AcTiO$_3$ in Pnma, bands: r2scan, kelvin: 600 by r2SCAN+DMFT on the frontier bands at 600 K, paramagnetic -> paramagnetic band gap from DMFT on the frontier bands 1.2 eV, persistent local magnetic moment (frontier-band DMFT) 1 Bohr magnetons